Calculated properties

Crystal & Space group & Functional & Remark & Formation energy referenced to the Cm phases of Hg3Zn3Se4Te2 and Hg3Zn3S4Te2 [meV per atom] \\
\hline
Hg3Zn3SeS3Te2 & #8 & HSE06 hybrid DFT & doubtful: it includes the strain energy of another functional's geometry & 0.046 \\